Calculated properties

* SC16 gallium arsenide, Te substitutional on Ga, substituted fraction x = 1/32: rev-vdW-DF2 theoretical electronic gap between occupied and empty levels 0.000 eV
* RbZn4P3 (R-3m), neutral P vacancy (4-fold site), 32-atom cell: DFT (LDA) (remark: doubtful: the moment doesn't fit the electron count, so bands are partly filled on this k-mesh) theoretical electronic gap between occupied and empty levels 0.000 eV
* TaP (I41md), Mn substituting for Ta, 1 in 18: hybrid DFT (HSE06) (remark: doubtful: the moment doesn't fit the electron count, so bands are partly filled on this k-mesh) theoretical electronic gap between occupied and empty levels 0.000 eV, total spin magnetic moment of the cell 2.5 μB, maximum spin magnetic moment on a single atom 3.856 μB
* trigonal ZrSn2S2Se4 (P3m1, no. 156), Pb substitutional on Sn (next to 3 S and 3 Se), substituted fraction x = 1/8: HSE06+D3(BJ) theoretical electronic gap between occupied and empty levels 0.511 eV